[r²SCAN] Nb3MoBS4 in I4/mcm, tetragonal, (2 1 0) slab: surface formation energy = 0.0 J/m^2
[r2SCAN+U] WMoO6 in P-6, hexagonal: mass per unit volume = 5.07 g/cm^3, energy above the convex hull of competing phases = 91 meV per atom
[r2SCAN+rVV10] Sc4Sn3 in I-43d, cubic: mass per unit volume = 5.38 g/cm^3, crystal binding energy relative to isolated atoms = 4.65 eV atom⁻¹, electronic density of states at the Fermi level N(EF) = 0.177 per eV per atom
[r2SCAN+rVV10] diantimony tritelluride in P21/c, monoclinic: ΔEf = -0.1 eV atom⁻¹ [experiment: Sb2Te3 (rhombohedral, R-3m): formation enthalpy = -56.5 kJ/mol (298 K)]